DFT results

ordered Cd0.5Zn0.5Ge2O5 (Amm2, #38)
functional: DFT-HSE06
calculated electronic band gap: 2.67 eV

Sb2Se3, 2D form
functional: HSE06@PBE
calculated electronic band gap: 0.98 eV